Calculated properties

crystal & space group & theory & result \\
\hline
LiY5Mo2O12 & Cm & r2SCAN+U & mean Bader atomic volume of lithium 3.0 Å3; mean Bader atomic volume of yttrium 12.6 Å3; mean Bader atomic volume of molybdenum 10.1 Å3; mean Bader atomic volume of oxygen 14.2 Å3 \\
HgGa$_2$Br$_8$ & C2/m & r2SCAN+rVV10 & mean Bader atomic volume of mercury 21.3 Å3; mean Bader atomic volume of gallium 12.6 Å3; mean Bader atomic volume of bromine 37.4 Å3 \\
UO$_2$(C$_2$O$_4$)·3H$_2$O & P2$_1$/c & r2SCAN+rVV10 & mean Bader atomic volume of uranium 14.9 Å3; mean Bader atomic volume of hydrogen 1.8 Å3; mean Bader atomic volume of carbon 4.4 Å3; mean Bader atomic volume of oxygen 17.5 Å3 \\
Bi2BrF5 & Immm & r2SCAN & mean Bader atomic volume of bismuth 16.4 Å3; mean Bader atomic volume of bromine 32.4 Å3; mean Bader atomic volume of fluorine 13.4 Å3 \\
Ra$_5$SrS$_6$ & C2/m & r2SCAN+rVV10 & mean Bader atomic volume of radium 32.0 Å3; mean Bader atomic volume of strontium 20.6 Å3; mean Bader atomic volume of sulfur 38.4 Å3 \\
Ag$_2$Zr(BO$_3$)$_2$ & C2/m & r2SCAN & mean Bader atomic volume of silver 17.9 Å3; mean Bader atomic volume of zirconium 9.8 Å3; mean Bader atomic volume of boron 1.5 Å3; mean Bader atomic volume of oxygen 13.6 Å3 \\
NaBa3Nd3Si6O20 & Ama2 & r2SCAN & mean Bader atomic volume of sodium 9.8 Å3; mean Bader atomic volume of barium 25.0 Å3; mean Bader atomic volume of neodymium 16.5 Å3; mean Bader atomic volume of silicon 2.8 Å3; mean Bader atomic volume of oxygen 17.1 Å3 \\
D03 Ta$_3$W & Fm$\bar{3}$m & r2SCAN & mean Bader atomic volume of tantalum 16.4 Å3; mean Bader atomic volume of tungsten 20.3 Å3 \\
ZrAl$_3$ & Pmmn & r2SCAN & mean Bader atomic volume of zirconium 16.5 Å3; mean Bader atomic volume of aluminum 17.6 Å3 \\
Ti$_6$CuSb$_2$ & P$\bar{6}$2m & r2SCAN & mean Bader atomic volume of titanium 13.0 Å3; mean Bader atomic volume of copper 21.6 Å3; mean Bader atomic volume of antimony 29.7 Å3 \\
NbCo$_4$In & F$\bar{4}$3m & r2SCAN & mean Bader atomic volume of niobium 14.4 Å3; mean Bader atomic volume of cobalt 12.3 Å3; mean Bader atomic volume of indium 16.1 Å3 \\
CuInAt$_4$ & I$\bar{4}$ & r2SCAN+rVV10 & mean Bader atomic volume of copper 18.0 Å3; mean Bader atomic volume of indium 24.2 Å3; mean Bader atomic volume of astatine 49.8 Å3 \\
Au$_5$In$_2$Ge$_2$ & C2/m & r2SCAN & mean Bader atomic volume of gold 23.6 Å3; mean Bader atomic volume of indium 18.8 Å3; mean Bader atomic volume of germanium 17.9 Å3 \\
GeVO$_4$ & I4$_1$md & r2SCAN+U & mean Bader atomic volume of germanium 6.0 Å3; mean Bader atomic volume of vanadium 6.8 Å3; mean Bader atomic volume of oxygen 11.1 Å3 \\
La$_6$PtAg & I4/mmm & r2SCAN & mean Bader atomic volume of lanthanum 32.2 Å3; mean Bader atomic volume of platinum 34.2 Å3; mean Bader atomic volume of silver 29.1 Å3 \\
RhV$_3$O$_9$ & C2/c & r2SCAN & mean Bader atomic volume of rhodium 11.3 Å3; mean Bader atomic volume of vanadium 7.8 Å3; mean Bader atomic volume of oxygen 16.8 Å3 \\